Calculated properties

According to RPBE on rescaled rev-vdW-DF2 geometries, inward diffusion of N at the Al/Ru-terminated RuAl(110) surface (the most weakly bound atom of an adsorbed layer of 5.3 N atoms/nm² (4 per cell), with the others left on the surface, from its most stable site up to 2.15 Å deep to that 2.15 to 4.3 Å deep) (remark: not checked against measurements; not the effective barrier, as the route passes a lower minimum that would trap the atom) has an energy of the saddle point relative to the starting site, without zero-point energy of 1.80 eV.
According to hybrid DFT (HSE06), the Al_Ga-Ca_Ga complex in hexagonal GaN (charge 0, spin 1/2, about C1 symmetry, nucleus: N with 4 Ga at 1.92 to 1.96 Å, 2.89 Å from the atom with the most spin) has a ¹⁴N isotropic hyperfine coupling constant of 3.97 MHz, a nitrogen-14 anisotropic hyperfine parameter (A∥ − a)/2 of 3.43 MHz, an e²Qq/h (¹⁴N) of 0.26 MHz, an asymmetry parameter η of 0.42, a spin-up minus spin-down electron count in the atom's Voronoi cell of 0.060 electrons and a s-projected spin magnetization within the atom's PAW sphere of 0.002 electrons.
At the DFT (r2SCAN) level, Ni interstitial at the vacancy-type Frank partial in Si [Fd-3m, no. 227] (Burgers vector 1/3⟨111⟩, line along ⟨110⟩, fault plane (111), core structure: 5/7 ring, with every atom fourfold, one defect per 15.4 Å of line) (remark: this method missed its lab check) shows a defect–dislocation interaction energy at defect charge q = 0, with attraction counted as positive of 0.69 eV.
At the HSE06 on r2SCAN geometries level, an O atom (bonded to 4 Zn; 3.55 Å from the defect) at an O vacancy (charge 0; the missing O was bonded to 3 In and 1 Zn; nearest metals In at 2.2 Å, In at 2.3 Å, Zn at 2.4 Å, Zn at 3.2 Å and Zn at 3.2 Å) in amorphous InGaZnO_x (In/Ga/Zn molar ratio 2/1/3) (remark: such values missed their lab check; a learned potential made the glass; it may ionize in a larger cell; includes a lasting rearrangement of the glass) shows a C_Q(¹⁷O) of 1.83 MHz.